| formula | symmetry | system | theory | remark | result |
|---|---|---|---|---|---|
| CaPd3O4 | Pm-3n | r2SCAN structure | LAK + Boltzmann transport with a constant mean free path | the same calculation in r2SCAN missed its lab check; it has a gap, or nearly one, in some functional, so may be no metal | Hall carrier density at 295 K from the absolute value of the average Hall coefficient 0.283 ×10²² cm⁻³; μH(295 K) per nm of mean free path 1.66 cm² V⁻¹ s⁻¹ |
| C54 TiSi2(001) / 4 atomic planes of Mo2N (fcc metal with ordered N in half of its octahedral holes)(001) / C54 TiSi2(001) junction | - | bottom to top, 7:8:7 surface-cell matching, strain up to 2%, close-packed rows rotated by 14° then 14° from one crystal to the next, a < b < c | r2SCAN | an idealized interface | Mo2N/TiSi2 interfacial spacing (TiSi2 on top) 2.28 Å; nearest-neighbor N-Si distance (shortest) across the upper Mo2N/TiSi2 interface 2.94 Å; nearest-neighbor N-Ti distance (shortest) across the upper Mo2N/TiSi2 interface 2.15 Å; nearest-neighbor Mo-Si distance (shortest) across the upper Mo2N/TiSi2 interface 2.42 Å; nearest-neighbor Mo-Ti distance (shortest) across the upper Mo2N/TiSi2 interface 2.63 Å |
| an isolated pair of neutral N and Sb atoms | - | lowest electronic state found, head-on collision, by centre-of-mass energy | scalar-relativistic r2SCAN | not checked against measurements | minimum approach distance at an energy of 1000 eV 0.4525 Å; minimum approach distance at an energy of 3000 eV 0.2889 Å |
| clean W(110) | - | reaction HfCp(NMe2)3 → C11H22HfN3* + H* (by C-H scission; HfCp(NMe2)3 = (cyclopentadienyl)tris(dimethylamido)hafnium) at a full inhibitor layer of hexanethiol (bound by HexSH → C6H13S* + ½ H2; 6.1 per nm²), less one molecule per cell,, lateral cell area 1.48 nm², under 10 Pa of gas | transition-state theory on optB88-vdW//r2SCAN+rVV10 | not checked against measurements; from a constrained structure, not a true saddle; the final products' energy is unknown; the inhibitors move aside, over an unknown barrier; the reference layer relaxed to a lower form; with estimated vibrations | log10 of the site-normalised net rate (s⁻¹) at 150 °C, parallel reactions not considered -67.9; log10 of the site-normalised net rate (s⁻¹) at 250 °C, parallel reactions not considered -56.3; log10 of the site-normalised net rate (s⁻¹) at 350 °C, parallel reactions not considered -48.3 |
| P–Lu pair (neutral atoms, isolated) | - | most stable electronic state found, E = 0 for the dissociated atoms | scalar-relativistic r2SCAN | not checked against measurements | interaction energy ΔE_int at 1.2 Å 47.78 eV; interaction energy ΔE_int at 1.3 Å 30.52 eV; interaction energy ΔE_int at 1.4 Å 19.49 eV; interaction energy ΔE_int at 1.5 Å 12.11 eV; interaction energy ΔE_int at 1.6 Å 6.963 eV; interaction energy ΔE_int at 1.8 Å 0.747 eV |
| rock salt TiN | - | Zn_Ti | PBEsol | not checked against measurements | trace of the relaxation volume tensor 1.0 Å3; slope of the defect formation energy versus biaxial strain in the (001) plane (tensile positive) -29 meV/%; dE_f/dε (uniaxial stress ∥ [100], tensile ε > 0) -12 meV/% |
| Si | Fd-3m | Sn on Si's site at the intrinsic stacking fault on (111), charge 0 | PBEsol on rescaled r2SCAN geometries (VASP) | not checked against measurements | E_seg at the site nearest the fault plane, negative for binding -0.062 eV |
| Ge-doped wurtzite AlN with Ge on 6.25% of cation sites and charge-compensating vacancies on 2.08% of cation sites | - | 0 GPa, Al44Ge3N48 quasirandom supercell, single configuration | r2SCAN+rVV10 | this method missed its lab check | ion-clamped dielectric constant perpendicular to c 4.27; optical dielectric constant along the c-axis 4.46 |
| C2H2 on Cu(111) | - | - | r2SCAN+rVV10//rev-vdW-DF2 | the same calculation in rev-vdW-DF2 missed its lab check | adsorption energy ΔE_ads (exothermic negative) -1.90 eV; reaction energy of formation from gaseous CH4 and gaseous H2 3.01 eV |
| gaseous WO2S | - | name: dioxosulfidotungsten | ωB97X-D3(BJ) | - | W–O distance (center to ligand) 1.704 Å; W–S interatomic distance 2.140 Å; O-W-O bond angle 109 °; ∠O–W–S 110 ° |
| amorphous In-Ga-O with In:Ga = 3:1 | - | Ga atom (bonded to 4 O; 3.26 Å from the defect) at interstitial H (charge +1; as a hydroxyl; nearest metals In at 2.5 Å, In at 2.7 Å, In at 2.7 Å, In at 2.9 Å and In at 3.2 Å) | r2SCAN | such values missed their lab check; a learned potential made the glass | ⁷¹Ga QCC (C_Q) 18.8 MHz; asymmetry parameter of the nuclear quadrupole interaction 0.84 |
| bare (110) face of InP | - | Cl atom (bonded to Hf; one of 2 alike) of intact adsorbed HfCl4, adsorbate coverage of 0.68 per nm² | r2SCAN+rVV10 | - | bond length d(Cl-Hf) 2.35 Å; height z (z = 0 at the top heavy atom of the adsorbate-free surface) 2.9 Å |
| SiH2Cl2 on clean Ge(100)-p(2×2) with buckled dimers | - | intact molecule, surface coverage 0.78 nm^-2 | rev-vdW-DF2//r2SCAN+rVV10 | the same calculation in r2SCAN+rVV10 missed its lab check; at best metastable, as a reacted form is lower in r2SCAN+rVV10 | adsorbate binding energy Eb (more negative = stronger binding) -0.40 eV |
| a-HfO2 with 6.7 surface OH sites per nm² | - | band of the Hf-O stretch of OH bonded to Hf (3 modes per cell), 1.2 nm² per periodic cell | PBEsol | not checked against measurements; one small patch, and a learned potential made the glass; rough, from few k-points | IR intensity per cell summed over both in-plane directions 260 km/mol |
| reaction [Ca(H2O)9]²⁺ + NH2OH ⇌ [Ca(NH2OH)(H2O)7]²⁺ + 2 H2O in aqueous solution | - | ligand, in any protonation state: hydroxylamine | ωB97M-V/C-PCM//B3LYP-D4 with no outer waters | the same calculation in ωB97M-V/SMD missed its lab check | base-10 logarithm of the binding constant K at 25 °C -1.6 |
| Mg-doped polar orthorhombic ZrO2 (Pca2₁) with Mg on 3.12% of cation sites and charge-compensating vacancies on 1.56% of O sites | - | (111) film, εxx = εyy = +1%, single SQS cell (Zr31MgO63), lowest unconstrained switching pathway found, 32 f.u. switched | PBEsol | not checked against measurements; its saddle is one of uniform reversal | energy barrier to polarisation reversal, ΔEb 22.8 meV per formula unit |